PBE predicts that the Fe_Mo defect in orthorhombic MoTi2Si6 (space group C222) (1 in 4) has a DOS within ~0.4 eV of EF of 0.369 states/eV per atom and a spin polarisation of the electronic states near the Fermi level of 0.10 %.

PET-OMat-S (machine-learned potential) predicts that the neutral V_Si defect (next to 1 Ge and 3 Sn) in trigonal ordered Si0.5Ge0.25Sn0.25 (space group P3m1) (36-atom cell, from the pure elements) has an E_form of 1.3 eV.

PBE0+D3(BJ) gives trigonal Al4In4Sc3YN12 (space group P3m1) (remark: doubtful: it includes the strain energy of another functional's geometry) a mixing energy relative to ScInAlN3 and YInAlN3 in the P3m1 structure of 9.635 meV/atom.

PW91 gives In2GaAs3 (space group Imm2) (remark: doubtful: it includes the strain energy of another functional's geometry) a formation energy per atom of -0.3 eV/atom.

PBE+D3(BJ) predicts that NaLiNb2Br12 (space group Pc) has a unit-cell parameter a of 6.552 angstrom, a unit-cell parameter b of 7.103 angstrom, a c-axis length of 19.75 angstrom and an angle between the a and c axes of the conventional cell of 90.88 °.

PET-MAD-S 1.6 (machine-learned potential) gives the Al_Si defect in rhombohedral ZnSiSb2 (space group R3m) (1 in 13) a substitutional energy of -1.0 eV.

PW91 predicts that the (100) surface of VSnO4 (space group Cmmm) (6.5 Å film) has an E_vac − E_CBM of 6.1 eV.

r2SCAN gives a vanadium-for-Ti substitution in anatase TiO2 (under +0.75% of biaxial strain in the (001) plane, 25% V) a M_tot per cell of 1 μ_B and a maximum site-projected spin moment of 0.762 μ_B.